{"formula": "the gas-phase reaction La(iPrCp)3 + HF → La(iPrCp)2F + iPrCpH", "xc": "ωB97M(2)//PBE0-D3(BJ)", "remark": "not checked against measurements; the saddle lies below the separated products; the reactants first form a complex; the barrier from the reactants' complex may be much higher", "activation enthalpy at 298 K (one step, from separated reactants) [kJ/mol]": -14.4}
{"formula": "the gas-phase reaction InMe2(OMe) → InHMe2 + HCHO", "xc": "ωB97M(2)//PBE0-D3(BJ)", "remark": "not checked against measurements; the saddle lies below the separated products", "activation enthalpy at 298 K (one step) [kJ/mol]": 126.3}
{"formula": "the gas-phase abstraction SiH3I + H → SiH3 + HI", "xc": "PBE0-D3(BJ)//ωB97X-D3(BJ)", "remark": "the same calculation in ωB97M-V missed its lab check on activation energies; the saddle lies below the separated products", "activation enthalpy at 298 K (from separated reactants, doublet path) [kJ/mol]": 10.6}
{"formula": "gas-phase reaction Co(acac)2 + HF → CoF(acac) + Hacac", "case": "acac: acetylacetonato", "xc": "ωB97M-V//PBE0-D3(BJ)", "remark": "not checked against measurements; the saddle lies below the separated products; the barrier from the reactants' complex may be much higher", "activation enthalpy at 298 K (one step, from separated reactants) [kJ/mol]": 3.1, "Gibbs energy of activation at 298 K and 1 bar (one step, from separated reactants) [kJ/mol]": 42, "Gibbs energy of activation at 500 K and 1 bar (one step, from separated reactants) [kJ/mol]": 69, "Gibbs energy of activation at 700 K and 1 bar (one step, from separated reactants) [kJ/mol]": 98}
{"formula": "gas-phase protolysis Si(CH3)3(N(CH3)2) + HCl → SiCl(CH3)2(N(CH3)2) + CH4", "xc": "ωB97M-V//ωB97X-D3(BJ)", "remark": "this method missed its lab check on activation energies", "activation enthalpy at 298 K (from separated reactants, singlet path) [kJ/mol]": 120.9}
{"formula": "gas-phase reaction TaCl4(NHiPr) → TaCl4(NH2) + propene", "xc": "CCSD(T)//PBE0-D3(BJ)", "remark": "not checked against measurements", "activation enthalpy at 298 K (one step) [kJ/mol]": 234.6}
{"formula": "the gas-phase reaction HfI4 + cyclo[NHSiH2NHSiH2] → Hf(cyclo[NSiH2NHSiH2])I3 + HI", "case": "second reactant: a molecular model of a silazane ring of two Si; surface modeled: silicon nitride", "xc": "r²SCAN-D4//ωB97X-D3(BJ)", "remark": "not checked against measurements; a structure keeps a stray imaginary mode", "activation enthalpy at 298 K (from separated reactants, singlet path) [kJ/mol]": 38.5}
{"formula": "gas-phase reaction ZnH(OMe) → ZnH2 + HCHO", "xc": "CCSD(T)//PBE0-D3(BJ)", "remark": "not checked against measurements", "activation enthalpy at 298 K (one step) [kJ/mol]": 152.6}
{"formula": "gas-phase reaction SiH3OCH(CH3)2 → CH3CHCH2 + SiH3OH", "xc": "r²SCAN+rVV10//PBE0-D3(BJ)", "remark": "the same calculation in ωB97M-V missed its lab check on main-group barriers", "activation enthalpy at 298 K (one step) [kJ/mol]": 226.4}
{"formula": "gas-phase reaction SiH2Cl2 → SiCl2 + H2", "xc": "ωB97M-V//PBE0-D3(BJ)", "remark": "this method missed its lab check on main-group barriers", "activation enthalpy at 298 K (one step) [kJ/mol]": 306.7}
{"formula": "homogeneous gas reaction in which Ru(CH2CHCHCH2)(CO)2 oxidatively adds HCl to afford RuH(CH2CHCHCH2)Cl(CO)2", "xc": "PW6B95-D3(BJ)//ωB97X-D3(BJ)", "remark": "the same calculation in ωB97M-V missed its lab check on activation energies; part of the path wasn't followed, so the barrier may be higher", "activation enthalpy at 298 K (from separated reactants, singlet path) [kJ/mol]": -16.2}
{"formula": "gas-phase reaction SiCl3(CH2CH2CH3) + Si(OH)(OSiH3)3 → Si(OSiH3)3(OSiCl2(CH2CH2CH3)) + HCl", "case": "second reactant: a molecular model of a lone silanol; surface modeled: silica", "xc": "PW6B95-D3(BJ)//ωB97X-D3(BJ)", "remark": "not checked against measurements; part of the path wasn't followed, so the barrier may be higher", "activation enthalpy at 298 K (from separated reactants, singlet path) [kJ/mol]": 41.2}
{"formula": "the gas-phase reaction Ga(OMe)3 → GaH(OMe)2 + HCHO", "xc": "ωB97M-V//PBE0-D3(BJ)", "remark": "not checked against measurements", "activation enthalpy at 298 K (one step) [kJ/mol]": 168.0, "Gibbs energy of activation at 298 K and 1 bar (one step) [kJ/mol]": 171, "Gibbs energy of activation at 500 K and 1 bar (one step) [kJ/mol]": 171, "Gibbs energy of activation at 700 K and 1 bar (one step) [kJ/mol]": 171}
{"formula": "formation of Ta(N(CH3)2)I4 and SiH3I from TaI5 and SiH3N(CH3)2 by gas-phase ligand exchange", "xc": "r²SCAN-D4//ωB97X-D3(BJ)", "remark": "not checked against measurements", "activation enthalpy at 298 K (from separated reactants, singlet path) [kJ/mol]": 49.2}
{"formula": "gas-phase ligand exchange Ni(CH2CHCH2)Cp + SiH2Cl2 → NiCpCl + SiH2ClCH2CHCH2", "xc": "r²SCAN-D4//ωB97X-D3(BJ)", "remark": "not checked against measurements", "activation enthalpy at 298 K (from separated reactants, triplet path) [kJ/mol]": 104.4}
{"formula": "gas-phase reaction GeH3(NHtBu) → GeH3(NH2) + Me2C=CH2", "xc": "ωB97M(2)//PBE0-D3(BJ)", "remark": "not checked against measurements", "activation enthalpy at 298 K (one step) [kJ/mol]": 284.5}